Relaxed structures from a DFT study of an ordered monolayer of the alkyne C8H6 (R-C≡CH → RCC* + ½ H2, R = phenyl) on bare Au(111)

They can include metastable forms, forms that only their symmetry keeps from distorting, and reference structures, such as a clean host or a free molecule. Many lattices were held, and may come from another functional. Learned potentials proposed many of the starting structures, and made any amorphous part.

A slab (24 Au, 16 C and 10 H atoms), relaxed in rev-vdW-DF2 with the first 12 atoms held:
50
Lattice="-4.3491 7.5328 0 -4.3491 -2.5109 0 0 0 36" pbc="T T F"
Au -4.349 -0.837 1
Au -1.45 -0.837 1
Au -5.799 1.674 1
Au -2.899 1.674 1
Au -7.248 4.185 1
Au -4.349 4.185 1
Au -2.899 -1.674 3.367
Au -4.349 0.837 3.367
Au -1.45 0.837 3.367
Au -5.799 3.348 3.367
Au -2.899 3.348 3.367
Au -4.349 5.859 3.367
Au -2.89 -0.005 5.75
Au -7.235 2.508 5.747
Au -4.345 2.525 5.748
Au -4.349 -2.498 5.751
Au -1.468 2.498 5.772
Au -5.82 5.013 5.772
Au -5.845 1.716 8.135
Au -4.336 4.125 8.137
Au -4.333 -0.888 8.159
Au -1.487 -0.796 8.152
Au -2.818 1.708 8.221
Au -7.178 4.24 8.22
C -4.302 0.94 9.556
C -4.231 5.847 9.554
C -4.573 0.77 10.768
C -4.522 5.706 10.766
H -1.301 1.025 11.71
H -7.02 5.916 11.692
C -4.949 0.53 12.105
C -4.927 5.511 12.101
C -1.158 1.793 12.476
C -6.288 5.659 12.463
H -4.354 2.493 12.808
H -2.935 5.044 12.819
C -4.778 1.528 13.093
C -3.984 5.164 13.097
C -1.52 1.558 13.798
C -6.68 5.474 13.785
H -3.384 -1.943 14.052
H -1.95 0.592 14.072
C -5.141 1.275 14.412
C -4.393 4.987 14.415
C -5.685 0.037 14.771
C -5.738 5.142 14.765
H -4.998 2.055 15.163
H -3.65 4.724 15.173
H -1.621 2.352 15.808
H -6.055 5.002 15.802

A slab (24 Au, 16 C and 10 H atoms), relaxed in rev-vdW-DF2 with the first 12 atoms held:
50
Lattice="5.7987 5.0219 0 -2.8994 5.0219 0 0 0 36" pbc="T T F"
Au 0 1.674 1
Au -1.45 4.185 1
Au 1.45 4.185 1
Au 4.349 4.185 1
Au 0 6.696 1
Au 2.899 6.696 1
Au 0 3.348 3.367
Au 2.899 3.348 3.367
Au -1.45 5.859 3.367
Au 1.45 5.859 3.367
Au 4.349 5.859 3.367
Au 2.899 8.37 3.367
Au 2.877 5.011 5.748
Au 5.772 5.016 5.72
Au 1.415 7.52 5.745
Au 1.426 2.52 5.786
Au -0.044 5.007 5.758
Au 4.3 7.536 5.784
Au -0.016 1.7 8.132
Au 4.31 4.126 8.135
Au 1.406 4.107 8.249
Au -0.088 6.709 8.167
Au 2.956 6.684 8.159
Au -1.441 4.163 8.267
C 1.502 5.828 9.529
C 2.833 9.917 9.614
C 1.341 6.093 10.745
C 5.594 5.344 10.774
H -0.498 2.937 11.157
H 2.338 2.688 11.714
C -0.362 0.951 12.027
C -0.498 2.361 12.088
C 1.14 6.419 12.099
C 0.088 7.284 12.484
H 2.803 5.223 12.796
C 1.984 5.877 13.095
C 5.422 5.229 13.23
H 2.606 9.163 13.185
C -0.625 2.998 13.318
H -0.71 4.087 13.353
C 2.79 2.556 13.829
H 1.971 3.216 14.117
C 1.77 6.18 14.436
C -0.629 2.253 14.503
C 5.296 5.882 14.452
C 0.723 7.028 14.809
H 2.433 5.754 15.193
H 5.29 5.296 15.376
H -0.729 2.761 15.466
H 0.555 7.262 15.864

A slab (24 Au, 16 C and 10 H atoms), relaxed in rev-vdW-DF2 with the first 12 atoms held:
50
Lattice="-4.3491 7.5328 0 -4.3491 -2.5109 0 0 0 36" pbc="T T F"
Au -4.349 -0.837 1
Au -1.45 -0.837 1
Au -5.799 1.674 1
Au -2.899 1.674 1
Au -7.248 4.185 1
Au -4.349 4.185 1
Au -2.899 -1.674 3.367
Au -4.349 0.837 3.367
Au -1.45 0.837 3.367
Au -5.799 3.348 3.367
Au -2.899 3.348 3.367
Au -4.349 5.859 3.367
Au -1.45 2.495 5.719
Au -5.789 5.021 5.712
Au -2.918 -0.002 5.757
Au -4.362 2.517 5.768
Au -8.661 5.029 5.783
Au -2.907 5.004 5.816
Au -1.432 -0.793 8.092
Au -2.922 1.656 8.118
Au -5.794 1.676 8.159
Au -7.281 4.238 8.217
Au -4.305 4.232 8.213
Au -4.274 -0.838 8.302
C -5.772 0.031 9.62
C -5.66 4.276 9.775
C -1.803 2.355 10.798
C -6.069 4.269 10.949
H -2.969 0.078 11.563
H -4.286 7.103 11.66
C -2.248 2.056 12.102
C -6.58 4.25 12.268
C -2.835 0.796 12.378
C -7.961 4.436 12.508
H -6.002 1.452 12.94
C -2.094 2.988 13.153
H -4.649 3.89 13.178
C -5.715 4.034 13.363
C -3.232 0.483 13.673
C -4.101 6.917 13.812
H -3.675 -0.494 13.876
H -5.169 7.057 13.985
C -2.498 2.659 14.444
C -3.063 1.408 14.711
C -6.219 4.01 14.661
C -7.585 4.196 14.891
H -2.37 3.392 15.245
H -5.534 3.847 15.497
H -3.377 1.151 15.725
H -7.981 4.175 15.91

A slab (28 Au, 16 C and 10 H atoms), relaxed in rev-vdW-DF2 with the first 14 atoms held:
54
Lattice="-2.8994 10.0437 0 -4.3491 -2.5109 0 0 0 36" pbc="T T F"
Au -4.349 -0.837 1
Au -1.45 -0.837 1
Au -2.899 1.674 1
Au -4.349 4.185 1
Au -1.45 4.185 1
Au -5.799 6.696 1
Au -2.899 6.696 1
Au -2.899 -1.674 3.367
Au -4.349 0.837 3.367
Au -1.45 0.837 3.367
Au -5.799 3.348 3.367
Au -2.899 3.348 3.367
Au -4.349 5.859 3.367
Au -2.899 8.37 3.367
Au -0.003 0 5.733
Au -4.332 2.52 5.745
Au -1.452 2.523 5.725
Au -2.851 0.017 5.827
Au -5.766 5.029 5.801
Au -2.896 5.061 5.761
Au -4.366 7.558 5.762
Au -4.361 -0.818 8.119
Au -1.386 4.236 8.058
Au -5.789 6.792 8.147
Au -2.9 1.623 8.235
Au -4.439 4.253 8.246
Au -2.944 6.678 8.155
Au -1.524 -0.742 8.413
C -3.016 3.496 9.585
C -2.951 8.331 9.62
C -2.276 3.401 10.594
C -2.554 8.281 10.808
H -1.019 1.124 11.21
H -4.328 5.418 11.399
C -1.293 3.241 11.599
C -0.678 1.983 11.794
C -6.361 5.697 12.107
H -5.643 2.824 12.164
C -5.192 1.844 12.342
C -4.968 5.503 12.282
C -3.981 -0.653 12.704
H -3.502 -1.626 12.837
H -3.909 8.473 13.115
C -4.154 1.7 13.256
C -2.837 8.321 13.25
C -3.542 0.455 13.437
C -4.433 5.413 13.563
H -3.357 5.262 13.686
H -3.803 2.572 13.813
H -2.712 0.354 14.141
C -6.632 5.729 14.524
C -5.258 5.526 14.687
H -2.932 8.33 15.4
H -4.829 5.459 15.689

A slab (28 Au, 16 C and 10 H atoms), relaxed in rev-vdW-DF2 with the first 14 atoms held:
54
Lattice="-2.8994 10.0437 0 -4.3491 -2.5109 0 0 0 36" pbc="T T F"
Au -4.349 -0.837 1
Au -1.45 -0.837 1
Au -2.899 1.674 1
Au -4.349 4.185 1
Au -1.45 4.185 1
Au -5.799 6.696 1
Au -2.899 6.696 1
Au -2.899 -1.674 3.367
Au -4.349 0.837 3.367
Au -1.45 0.837 3.367
Au -5.799 3.348 3.367
Au -2.899 3.348 3.367
Au -4.349 5.859 3.367
Au -2.899 8.37 3.367
Au -1.426 2.51 5.712
Au -5.797 5.016 5.732
Au -7.231 7.529 5.747
Au -2.878 0.008 5.754
Au -4.32 2.54 5.779
Au -2.93 5.046 5.77
Au -4.319 7.567 5.841
Au -4.27 -0.802 8.081
Au -1.47 4.159 8.081
Au -5.756 6.71 8.135
Au -2.956 1.705 8.173
Au -2.886 6.649 8.238
Au -4.313 9.114 8.343
Au -4.287 4.134 8.352
C -1.429 0.762 9.587
C -5.792 4.939 9.669
H -4.607 1.339 10.596
C -1.222 1.368 10.667
C -5.878 5.36 10.845
H -5.215 7.852 11.509
C -4.89 1.013 11.601
C -1.048 2.214 11.786
C -5.952 5.909 12.14
C -5.563 7.253 12.357
H -4.373 2.885 12.52
C -4.763 1.877 12.683
C -1.4 1.798 13.088
H -2.385 6.62 13.063
H -1.787 0.788 13.234
C -6.413 5.139 13.234
C -5.626 7.795 13.635
H -2.425 -1.211 13.795
C -5.122 1.455 13.968
C -1.262 2.669 14.164
C -6.467 5.698 14.507
C -6.072 7.024 14.714
H -5.017 2.137 14.816
H -1.54 2.334 15.167
H -2.484 7.608 15.343
H -6.118 7.46 15.715

A slab (28 Au, 16 C and 10 H atoms), relaxed in rev-vdW-DF2 with the first 14 atoms held:
54
Lattice="-7.2484 2.5109 0 -5.7987 -5.0219 0 0 0 36" pbc="T T F"
Au -8.698 -3.348 1
Au -5.799 -3.348 1
Au -10.148 -0.837 1
Au -7.248 -0.837 1
Au -4.349 -0.837 1
Au -1.45 -0.837 1
Au -5.799 1.674 1
Au -7.248 -4.185 3.367
Au -11.598 -1.674 3.367
Au -8.698 -1.674 3.367
Au -5.799 -1.674 3.367
Au -2.899 -1.674 3.367
Au -7.248 0.837 3.367
Au -4.349 0.837 3.367
Au -10.131 -2.56 5.732
Au -5.797 -0.027 5.748
Au -0.005 -0.002 5.738
Au -7.251 -2.524 5.767
Au -4.377 -2.527 5.768
Au -8.655 -0.009 5.768
Au -2.902 -0.046 5.764
Au -10.128 -0.855 8.11
Au -5.787 1.712 8.095
Au -5.708 -3.362 8.246
Au -8.763 -3.313 8.176
Au -4.314 -0.899 8.216
Au -1.469 -0.944 8.194
Au -7.287 -0.87 8.279
C -7.246 -4.16 9.522
C -5.767 -0.148 9.636
C -5.7 0.439 10.741
C -7.432 -4.284 10.758
H -11.365 -1.933 10.896
C -11.405 -2.421 11.874
C -5.658 1.187 11.935
H -1.832 -1.578 12.066
C -1.866 0.587 12.137
H -7.763 -2.304 12.515
C -1.943 -0.703 12.713
C -7.809 -3.298 12.967
H -4.161 -3.088 12.979
C -11.43 -1.669 13.043
H -5.73 -0.535 13.25
C -5.705 0.557 13.2
C -2.14 -0.841 14.082
C -8.006 -3.455 14.334
C -11.5 -2.302 14.288
C -5.728 1.323 14.36
H -2.187 -1.842 14.521
C -2.267 0.288 14.898
H -8.12 -2.572 14.967
H -11.539 -1.708 15.204
H -5.771 0.827 15.333
H -2.418 0.172 15.973

A slab (16 Au, 8 C and 5 H atoms), relaxed in rev-vdW-DF2 with the first 8 atoms held:
29
Lattice="5.7987 0 0 2.8994 5.0219 0 0 0 36" pbc="T T F"
Au 2.899 1.674 1
Au 5.799 1.674 1
Au 4.349 4.185 1
Au 7.248 4.185 1
Au 1.45 0.837 3.367
Au 4.349 0.837 3.367
Au 2.899 3.348 3.367
Au 5.799 3.348 3.367
Au 0.015 0.006 5.715
Au 2.894 0.007 5.725
Au 1.456 2.499 5.717
Au 4.333 2.515 5.849
Au 7.284 4.179 8.026
Au 5.779 1.703 8.145
Au 2.989 1.707 8.329
Au 4.385 4.133 8.254
C 1.551 0.826 9.606
C 0.99 0.92 10.727
H 4.487 2.215 11.07
C 6.048 0.972 11.924
C 4.825 1.687 11.966
H 4.523 4.749 13.047
C 0.684 0.282 13.081
C 4.062 1.694 13.127
H 3.114 2.238 13.142
C 5.707 0.303 14.235
C 4.496 1.004 14.264
H 3.147 4.781 15.121
H 3.888 1.009 15.172

A slab (16 Au, 8 C and 5 H atoms), relaxed in rev-vdW-DF2 with the first 8 atoms held:
29
Lattice="-2.8994 5.0219 0 -4.3491 -2.5109 0 0 0 36" pbc="T T F"
Au -4.349 -0.837 1
Au -1.45 -0.837 1
Au -5.799 1.674 1
Au -2.899 1.674 1
Au -2.899 -1.674 3.367
Au -4.349 0.837 3.367
Au -1.45 0.837 3.367
Au -2.899 3.348 3.367
Au -2.905 -0.024 5.732
Au -4.361 2.515 5.73
Au -5.768 -0.002 5.765
Au -0.042 -0.022 5.816
Au -5.765 1.599 8.133
Au -2.886 1.672 8.073
Au -4.36 -0.799 8.228
Au -4.268 4.224 8.252
C -2.754 -1.554 9.634
C -6.028 2.891 10.683
H -1.817 2.748 10.904
C -2.292 3.278 11.735
C -6.606 2.182 11.759
H -2.997 1.485 12.686
C -2.958 2.577 12.735
C -4.329 -2.158 12.829
H -4.308 -1.066 12.849
C -0.64 -0.362 13.824
C -3.588 3.262 13.778
H -4.13 2.707 14.548
H -1.133 0.176 14.637

A slab (16 Au, 8 C and 5 H atoms), relaxed in rev-vdW-DF2 with the first 8 atoms held:
29
Lattice="5.7987 0 0 2.8994 5.0219 0 0 0 36" pbc="T T F"
Au 2.899 1.674 1
Au 5.799 1.674 1
Au 4.349 4.185 1
Au 7.248 4.185 1
Au 1.45 0.837 3.367
Au 4.349 0.837 3.367
Au 2.899 3.348 3.367
Au 5.799 3.348 3.367
Au 0.014 0.006 5.717
Au 2.891 0.009 5.726
Au 1.455 2.499 5.715
Au 4.33 2.517 5.85
Au 7.282 4.18 8.024
Au 5.77 1.71 8.144
Au 2.981 1.703 8.344
Au 4.389 4.13 8.268
C 1.499 0.846 9.605
C 0.948 0.899 10.733
H 7.33 4.668 11.066
C 4.738 0.226 11.942
C 5.967 0.93 11.908
C 6.358 1.691 13.033
H 1.502 2.24 13.002
C 3.926 0.296 13.069
H 5.874 4.779 13.079
C 4.317 1.058 14.176
C 5.533 1.75 14.153
H 5.837 2.352 15.013
H 3.67 1.117 15.054
